First-principles data

When the (100) surface of BaCuPS4 in I-4 (16.9 Å film) is calculated with PBEsol, the surface formation energy is 0.2 J m⁻².
We ran HSE06 on a K atom occupying a Cs lattice site (KCs) (site 1 of 3) in Ag2 Bi2 Cs3 Rb1 in No. 6 (doped with 16.7% potassium) and found that its theoretical largest gap near E<sub>F</sub> is 1.228 eV and its theoretical highest occupied to lowest unoccupied eigenvalue gap is 1.228 eV.
When a (100)-oriented Co2 In1 Nb2 surface in No. 127 (3.5 Å thick film) is calculated with vdW-DF, the magnetic moment is 0.6 μB/atom.
When a (100)-oriented As2 Cu1 U1 surface in No. 129 (5.9 Å thick film) is calculated with HSE06 (remark: doubtful), the work function Φ is 3.9 eV.
When Hg2ZnCd3S2Se4 in P1 is calculated with SG4, the heat of formation is -0.4 eV atom⁻¹.
When Ag substituting for Au in Sr3Au2 in R-3 (1 in 12) is calculated with r2SCAN, the unit cell dimension a is 9.683 angstrom, the c is 18.54 angstrom, the average distance from the dopant site to its 9 nearest neighbors is 3.340 angstrom and the relative change in mean atomic volume is 0.517 %.
When a neutral La vacancy (VLa) (site 2 of 2) in As4 La2 Sc1 Zr1 in No. 10 (periodic cell with 32 atoms) is calculated with BEEF-vdW, the near-Fermi-level density of states (DOS, window half-width ≈ 0.4 eV) is 0.234 states/eV per atom.
When a two-dimensional (2D) nanosheet of scandium orthotantalate (ScTaO<sub>4</sub>) in No. 10 (number of layers: 1) is calculated with TASK, the theoretical minimum direct energy gap is 4.784 eV.